| crystal | space group | system | functional | E_vac − E_F [eV] |
|---|---|---|---|---|
| TaAl5 | P6322 | (10-10) surface | r2SCAN+rVV10 | 4.2 |
| Ta₄CoC₂ (130) | Cmcm | NM calculation | r2SCAN meta-GGA | 4.4 |
| Sc₅Se₆ (10-1) | C2/m | - | r2SCAN meta-GGA | 3.4 |
| Zr5Si3 | I4/mcm | (001) surface | r2SCAN meta-GGA | 3.5 |
| La3SnTe2 | C2/c | (10-1) surface | r2SCAN+rVV10 | 3.2 |
| Y₅Au₂ (111) | C2/c | - | r2SCAN meta-GGA | 2.8 |
| Ag₄TeSe₅ (001) | I4/m | - | r2SCAN+rVV10 | 4.9 |
| Sc₅AsSe₄ (105) | Immm | - | r2SCAN meta-GGA | 3.1 |
| InSnTe2 | R-3m | (10-14) surface | r2SCAN+rVV10 | 4.5 |
| Fe₅B₂ (061) | Cmmm | - | r2SCAN meta-GGA | 4.8 |
| CaZr2Ir2 | I4/mmm | (103) surface | r2SCAN meta-GGA | 3.1 |
| V6AlGe | Pm-3 | (201) surface | r2SCAN meta-GGA | 4.3 |
| Fe₅Ge₂B (321) | I4/mcm | - | r2SCAN meta-GGA | 4.6 |
| HfCrB₄ (221) | Cmmm | - | r2SCAN meta-GGA | 4.5 |
| CaCu2Al3 | P6/mmm | (11-21) surface | r2SCAN meta-GGA | 4.0 |
| Zr₄Al₅ (001) | I4/mmm | - | r2SCAN meta-GGA | 3.8 |
| Ba2CaSn2N2 | P21/m | (20-1) surface | r2SCAN meta-GGA | 2.6 |
| TbCdSn (11-20) | P6₃/mmc | - | r2SCAN meta-GGA | 4.3 |
| Nb₅Ge₃C (10-10) | P6₃/mcm | - | r2SCAN meta-GGA | 4.7 |
| Hf2N | Pnnm | (101) surface | r2SCAN meta-GGA | 3.2 |
| Y₄PtTe (001) | Pnma | - | r2SCAN meta-GGA | 3.1 |
| Hf₂Zr₂C₃ (110) | C2/c | - | r2SCAN meta-GGA | 3.5 |
| SrAgGe₂ (131) | Cmcm | - | r2SCAN meta-GGA | 3.6 |
| ZrFe3 | R-3m | (10-14) surface | r2SCAN meta-GGA | 3.5 |